Calculated properties

According to DFT (r2SCAN), NdInOSe$_2$ in P4/nmm, No. 129 (at 4.5 GPa) has a D(E) averaged from about 0.2 eV below to about 0.2 eV above E$_F$ of 0.897 states/eV per atom, a spin polarization P close to the Fermi level of 95.12 % and a largest local magnetic moment (spin contribution) of 2.691 Bohr magnetons.

At the DFT (PBEsol) level, Ga$_4$AlSb$_4$As in I-4m2, No. 119 shows a Hill shear modulus of 31.63 GPa, an E$_{VRH}$ of 79.38 GPa, a c$_{11}$ of 102.0 GPa, a c$_{12}$ of 20.84 GPa and a c$_{13}$ of 39.32 GPa.

According to MS-PBEl, Y2AgGa in Amm2 has a D(E) averaged from about 0.2 eV below to about 0.2 eV above E$_F$ of 0.804 states/eV per atom and a Fermi-surface average of v$_F$ of 3.112 10⁵ m/s.

According to DFT (PBEsol), SrCaNI in P6$_3$mc, No. 186 has a volume per atom of 24.0 Å³ per atom.

At the GW (G₀W₀@HSE06) level, PdAg$_2$F$_6$ in P-31m, No. 162 shows a computed direct band gap of 3.050 eV.

According to DFT (PBEsol), LaRh2Zn3 in P6/mmm has a K$_0$ of 123 GPa.

At the DFT (PBEsol) level, La$_2$AlTe in Cmcm, No. 63 (on the lattice of La2InTe) shows a D(E) averaged from about 0.2 eV below to about 0.2 eV above E$_F$ of 0.845 states/eV per atom.

According to DFT (r2SCAN), Ta$_4$Pd$_5$Au in Cmmm, No. 65 (remark: without LO-TO splitting) has a highest-frequency Γ mode without LO–TO splitting of 200 cm-1.

At the PET-MAD-S 1.6 (machine-learned potential) level, ScAgGa in P-6m2, No. 187 shows a formation energy from the elements of -0.49 eV/atom.

According to AM05, Au$_2$CuSbSe$_4$ in I-42m, No. 121 (at 1.5 GPa) has a D(E) averaged from about 0.2 eV below to about 0.2 eV above E$_F$ of 0.455 states/eV per atom.

According to HLE17, LuSc$_3$O$_6$ in R-3, No. 148 has a computed direct band gap of 4.580 eV.

At the r2SCAN+SOC level, Au2Al in C2/m shows a volume per atom of 16.9 Å³ per atom.

According to rMS-RPBEl, La$_6$LuScO$_2$ in Fm-3m, No. 225 has a D(E) averaged from about 0.2 eV below to about 0.2 eV above E$_F$ of 0.847 states/eV per atom.

According to DFT (PBEsol), MnCoNi$_{10}$ in C2/m, No. 12 (remark: without LO-TO splitting) has a highest-frequency Γ mode without LO–TO splitting of 310 cm-1.

According to LAK, W$_3$Mo$_5$ in P4mm, No. 99 (on the lattice of Ta3Mo5) (remark: doubtful) has a D(E) averaged from about 0.2 eV below to about 0.2 eV above E$_F$ of 0.454 states/eV per atom.

According to DFT (PBEsol), YNb2Ge2 in I4/mmm has a volume per atom of 19.0 Å³ per atom.